Simulation summary

At the r²SCAN level, wurtzite GeSi (P63mc) (remark: signs depend on the cell's orientation) shows an ions' part of the Pockels coefficient (r33) of -0.07 pm/V, an ions' part of the Pockels coefficient (r13) of 0.01 pm/V and an ions' part of the Pockels coefficient (r51) of 0.02 pm/V. According to r²SCAN, the Mössbauer hyperfine parameters of 197Au in orthorhombic Hf4AgAuN2 (hafnium silver gold nitride) (#38) has a quadrupole splitting (Au) of 3.18 mm/s, a field gradient Vzz (Au) of 29.9 ×10²¹ V/m² and a field gradient's asymmetry (Au) of 0.11. According to r²SCAN, CoNi3Al4 (P4/mmm) has a Neel temperature of 163 K, a mean field temperature of 217 K, a magnon bandwidth of 263 meV, a fastest magnon speed of 46 km/s and a slowest magnon speed of 33 km/s. According to r2SCAN+rVV10 shifted to the HSE06 gap, rhombohedral Li3PuCl8 (lithium plutonium chloride) (#166) has a refractive index at 589 nm (across c) of 1.56 and a refractive index at 589 nm (along c) of 1.80.